{"formula": "Ta₂Se₃", "sg": "P2₁/m", "case": "Se 3d, reference: 2H-NbSe2, in space group 194", "xc": "DFT (r2SCAN)", "binding energy from the Fermi level [eV]": 54.32, "binding energy shift [eV]": 1.22, "initial state part of the shift [eV]": 1.00, "screening part of the shift [eV]": 0.22}
{"formula": "YRh₃C", "sg": "Pm3̄m", "case": "Rh 3d, reference: rhodium, in space group 225", "xc": "DFT (r2SCAN)", "binding energy from the Fermi level [eV]": 307.28, "binding energy shift [eV]": 0.08, "initial state part of the shift [eV]": -0.22, "screening part of the shift [eV]": 0.30}
{"formula": "Ca₂PtGe₃", "sg": "P6/mmm", "case": "Pt 4f, reference: platinum, in space group 225", "xc": "DFT (r2SCAN)", "binding energy from the Fermi level [eV]": 71.74, "binding energy shift [eV]": 0.67, "initial state part of the shift [eV]": -0.18, "screening part of the shift [eV]": 0.85}
{"formula": "Ca6In2O", "sg": "Fm-3m", "case": "Ca 2p core level, reference: calcium, in space group 225", "xc": "DFT (r2SCAN)", "binding energy from the Fermi level [eV]": 345.64, "binding energy shift [eV]": -0.56, "initial state part of the shift [eV]": -0.69, "screening part of the shift [eV]": 0.12}
{"formula": "Fe2P-type Pt2Ge", "sg": "P-62m", "case": "Pt 4f core level, reference: platinum, in space group 225", "xc": "DFT (r2SCAN)", "binding energy from the Fermi level [eV]": 71.66, "binding energy shift [eV]": 0.59, "initial state part of the shift [eV]": -0.10, "screening part of the shift [eV]": 0.69}
{"formula": "LaMn₂GeP", "sg": "I4mm", "case": "Mn 2p, reference: ferromagnetic MnP, in space group 62", "xc": "DFT (r2SCAN)", "binding energy from the Fermi level [eV]": 638.81, "binding energy shift [eV]": 0.11, "initial state part of the shift [eV]": -0.13, "screening part of the shift [eV]": 0.25}
{"formula": "Li₂Hg₈In₃", "sg": "Cmmm", "case": "Li 1s, reference: lithium, in space group 229", "xc": "DFT (r2SCAN)", "binding energy from the Fermi level [eV]": 55.15, "binding energy shift [eV]": 0.45, "initial state part of the shift [eV]": 0.05, "screening part of the shift [eV]": 0.40}
{"formula": "SrPtSb", "sg": "P6̄m2", "case": "Pt 4f7/2", "xc": "hybrid DFT (HSE06)", "binding energy from the Fermi level [eV]": 69.91}